Computed values

- bare θ-TaN(0001), ending in Ta, Si atom (in C4H12NSi; bonded to N and 2 C, and to 2 Ta of the surface) of reacted SiMe2(NMe2)2 (split into C4H12NSi (on Ta) and C2H6N (on Ta)), adsorbed at a surface density of 1.12 × 10¹⁴ per cm²: RPBE ΔSCF on r2SCAN+rVV10 geometries (remark: its lab check passed, but had no case like this; the surface is metastable, as it has a lower form; other products may be lower) BE(Si 2p3/2) relative to the Fermi edge with single-line experimental calibration 100.24 eV
- the gas-phase ligand exchange IrHF5 + AlH3 → IrH2F4 + AlH2F: transition-state theory with Eckart tunneling on ωB97M-V//ωB97X-D3(BJ) (remark: not checked against measurements; in ωB97M-V at 300 °C it's limited by collisions, so only an upper bound; needs a change of spin, so may be far slower; overstated, as the saddle lies below the reactants; a path in another spin may be far faster; strong spin-orbit coupling is left out) common logarithm of the reaction probability per collision, high-pressure limit, 100 °C, quartet path 0.0, common logarithm of the reaction probability per collision, high-pressure limit, 200 °C, quartet path 0.0, common logarithm of the reaction probability per collision, high-pressure limit, 300 °C, quartet path 0.0, common logarithm of the reaction probability per collision, high-pressure limit, 400 °C, quartet path 0.0
- rutile GeO2, Mn_Ge defect, charge 0, spin 3/2, about D2h symmetry: DD-PBE0 on HSE06 geometries total net spin on germanium atoms 0.03 electrons, total net spin on manganese atoms 2.92 electrons, total net spin on oxygen atoms 0.05 electrons
- the reaction Si2Cl6* → 2 SiCl3* on Ni-terminated δ-Ni2Si(100) (axes b < a < c) precovered with 13.4 Si per nm², 1.05 nm² cell: RPBE//rev-vdW-DF2 (remark: a lower path, on which other bonds change too, may exist; only an estimate, as no saddle converged; it binds differently on the clean surface; the clean surface's value is doubtful) ΔΔE_TS (covered − clean, each vs. gas phase) 1.08 eV
- O loss from cyclo[C(O)CCHCHCHCH]* to the surface, giving cyclo[CCCHCHCHCH]* + O*, on Ir(100): RPBE//rev-vdW-DF2 (remark: not checked against measurements) ΔEr (each adsorbed species calculated separately) -0.58 eV
- amorphous indium gallium oxide with an atomic In:Ga ratio of 3:1, O atom (neighbours In at 2.02 Å (which has 4 O), In at 2.12 Å (5 O), In at 2.13 Å (6 O); 3.0 Å from the defect) at an O vacancy holding one H (charge +1; as H on metal; the missing O was bonded to 3 In and 1 Ga; nearest metals In at 2.0 Å, In at 2.4 Å, Ga at 2.5 Å, In at 2.6 Å and In at 2.8 Å): LAK on r2SCAN geometries (remark: such values missed their lab check; a learned potential made the glass; includes a lasting rearrangement of the glass) nuclear quadrupole coupling constant C_Q of ¹⁷O 2.83 MHz, asymmetry parameter η of the electric field gradient tensor 0.73
- splitting of Zr(OH)2F-OZr(OH)3 (ZrO2 model cluster) at the Zr–O bond by H2O2 (its O–O bond remaining unbroken) under aqueous conditions, plus 3 explicit H2O, etchant conc. 1 M, route beginning with attachment of the incoming group to the metal: PBE0-D3(BJ)/SMD//B3LYP-D4 (remark: this method missed its lab check; in ωB97M-V/SMD it lies below a neighboring minimum, so is no barrier from that side; includes the metal's uptake of water; the metal may hold too few waters; forms with a further bridge, which can be much lower, were left out) Gibbs free energy change at 25 °C from the isolated reactants to the third transition state (transfer of hydrogen) -71.7 kJ mol⁻¹
- alpha-Al2O3 (space group R-3c), Y on Al's site next to a vacancy of O, net spin 0 μB at charge +2 and 1 μB at charge +1, in a metastable form at charge +1: DFT (r2SCAN) (remark: such barriers missed their lab check, and real ones can be far lower) classical activation energy for electron capture at charge +2, from the CC diagram 1.63 eV, Marcus barrier for electron capture in charge state +2 1.38 eV, classical hole trapping barrier from configuration-coordinate potential energy curves, defect charge +1 before capture 0.45 eV, Marcus activation energy for hole capture by the defect in charge state +1 0.40 eV
- diamond cubic Si (space group Fd-3m), Sb_Si-C_i associate, net spin moment: 1 μB for charge 0, 0 μB for charge -1: DD-r2SCAN ΔQ in the one-dimensional configuration coordinate diagram (0/-1) 3.24 amu^½ Å, ΔR_max between charge states 0 and -1 0.25 angstrom
- Si–O scission (cluster: Si(CH3)F2-OSiH3, model for: low-k OSG, etchant: aq. HF2⁻), 3 additional explicit water molecules, 1 M etchant, associative pathway, not the lowest path found: LC-ωPBE-D3(BJ)/SMD//B3LYP-D4 (remark: this method missed its lab check; the vibrations don't confirm a saddle) ΔG‡ at 25 °C (maximum rise in G from the reactants or any prior minimum) 61.5 kJ mol⁻¹
- a 3-atom Bi cluster on bare InP(110), unreacted with the surface: rev-vdW-DF2 (remark: the same calculation in r2SCAN+rVV10 missed its lab check) energy of the heaped or upright form relative to the flat-lying form 0.60 eV
- InMe3 adsorbed on GaN(10-10), with one F on each top Ga and one H on each top N, molecular adsorbate, areal density 1.01 nm⁻²: r2SCAN+rVV10 (remark: not checked against measurements; at best metastable, as a reacted form is lower in r2SCAN+rVV10) ΔE_ads (negative means binding) -0.93 eV